- the gas-phase dissociative ionization e⁻ + SiMe3Et → SiMe3⁺ + C2H5 + 2 e⁻: B2GP-PLYP-D3(BJ)//ωB97X-D3(BJ) (remark: not checked against measurements) thermochemical threshold energy at 0 K 9.84 eV
- gas-phase ion-pair formation e⁻ + Pt(CO)2(NCMe) → Pt(CO)2⁻ + MeCN⁺ + e⁻, NCMe: acetonitrile: ωB97M-V//ωB97X-D3(BJ) (remark: not checked against measurements) thermochemical threshold energy at 0 K 11.40 eV
- the gas-phase dissociative ionization e⁻ + 1,3,5-C6H3F3 → C6H3F2 (SMILES Fc1c[c]cc(F)c1) + F⁺ + 2 e⁻, parent molecule: 1,3,5-trifluorobenzene: B2GP-PLYP-D3(BJ)//ωB97X-D3(BJ) (remark: this method's mean absolute error is over its lab check's limit) thermochemical threshold energy at 0 K 22.74 eV
- the gas-phase dissociative electron attachment e⁻ + SiMe(SiH3) → Si(SiH3)⁻ + CH3: PBE0-D3(BJ)//ωB97X-D3(BJ) (remark: not checked against measurements) thermochemical threshold energy at 0 K 1.13 eV